Calculated properties

thermal ALD of Ir on Ir(100) from Ir(C2H4)2(acac), then H2, doses: 10 Pa for 2 s then 100 Pa for 10 s, with 5 s purges, acac: acetylacetonate | a mean-field microkinetic model on optB88-vdW//rev-vdW-DF2 (worse than guessing on published processes) (remark: this model missed its lab check; depends on steps whose barriers are unknown; the precursor already loosens a ligand as it lands; the model has no sink for the precursor's carbon, so any that stays limits growth; self-limited growth) | net Ir growth per cycle (200 °C): 0.32 atoms/nm² | net Ir growth per cycle (300 °C): 0.78 atoms/nm² | net Ir growth per cycle (400 °C): 0.94 atoms/nm²
uncovered (110) surface of SnO₂ in the rutile structure, reaction Sn(OiPr)4* + 4 H* (on O) → Sn vacancy holding 4 H + Sn(OiPr)4(g) at a top Sn atom (originally bonded to 5 O), 1.29 nm² cell | r²SCAN+rVV10 (remark: not checked against measurements; a state may be metastable; sensitive to the slab's thickness) | desorption energy of the etch product: 3.69 eV
interstitial B near the interface of HfO2/SiO2 on Si(001) (model 2), 0.0 Å into the amorphous SiO2 from interface 3, the second interface of SiO2 with HfO2, bonded to 2 O at charge +3, bonded to 2 Hf + 1 O at charge -1, Fermi level at the VBM of Si, against α-rhombohedral B | HISS (remark: one site in one model; includes a wider rearrangement of the stack; the defect moves or rebonds away from this site; not converged with the cell's size; its depth differs with its charge; not checked against measurements) | formation energy (charge +1): -0.13 eV
hydroxylated monoclinic HfO2(001), with 7.6 bridging OH per nm², band of the Hf-O stretch of O bonded to three Hf (mixed with the antisymmetric Hf-O stretch of O bonded to three Hf; the lower in wavenumber of 2 such; one mode per cell) at the reacting site after the step O-H* + O-HfCl3* → (O)2HfCl2* + HCl (earlier: HfCl4 binds at O-H and loses Cl as HCl; one surface proton had also moved), 1.1 nm² cell | r²SCAN+rVV10 (remark: not checked against measurements; the product may have lower forms; less sure, as it couples to atoms that were held) | infrared intensity (per cell, field normal to the surface): 0.1 km/mol
gas-phase protolysis Co(Me-amd)2 + HCl → Co(Me-amd)Cl + HMe-amd, HMe-amd: N,N'-dimethylacetamidine, Me-amd: N,N'-dimethylacetamidinate | PW6B95-D3(BJ)//ωB97X-D3(BJ) (remark: the same calculation in ωB97M-V missed its lab check on transition metals' reaction enthalpies) | reaction enthalpy at 298 K: -38.2 kJ/mol
reaction Ru(EtCp)(dmpd)* → Ru(dmpd)* + (EtCp)* on Ru(10-11), dmpd: 2,4-dimethylpentadienyl | harmonic transition-state theory on r²SCAN+rVV10//rev-vdW-DF2 (remark: the same calculation in rev-vdW-DF2 missed its lab check on barriers; a lower path, on which other bonds change too, may exist; DFT didn't follow the whole path) | log10 of the forward rate constant in s⁻¹ (200 °C): -1.5 | log10 of the forward rate constant in s⁻¹ (300 °C): 1.1 | log10 of the forward rate constant in s⁻¹ (400 °C): 3.0 | log10 of the backward rate constant in s⁻¹ (300 °C, per site at unit coverages): -31.3 | log10 of the reaction probability per collision from the gas (300 °C): 0.0
Si(100) slab with S surface coverage of 3.4 atoms per square nanometre, built from the bare p(2×2) surface with buckled dimers, 1.18 nm² cell | r²SCAN+rVV10 (remark: a rebuilt layer, which a real surface needn't reach; this method missed its lab check on level shifts) | highest occupied level of the slab's upper half (relative to vacuum): -5.98 eV | lowest unoccupied level of the slab's upper half (relative to vacuum): -5.23 eV
GaAl7N8 [Cm], interstitial Pt, an ordered alloy | r2SCAN meta-GGA | distance from the Pt atom to its nearest neighbour, N (charge +4): 2.09 Å | distance from the Pt atom to its nearest neighbour, N (charge +3): 2.15 Å | distance from the Pt atom to its nearest neighbour, N (charge +2): 1.90 Å | distance from the Pt atom to its nearest neighbour, N (charge +1): 1.95 Å | distance from the Pt atom to its nearest neighbour, N (charge 0): 1.99 Å | distance from the Pt atom to its nearest neighbour, N (charge -1): 2.02 Å